Zn4Hg8Se6TeS5 [Cm]; Stillinger-Weber (force field); polycrystalline shear wave velocity: 1.797 km/s; Debye characteristic temperature from elastic data: 204.5 K
AlInAuCuTe4 [I-4]; DFT (r2SCAN); polycrystalline shear wave velocity: 1.820 km/s; Debye characteristic temperature from elastic data: 195.1 K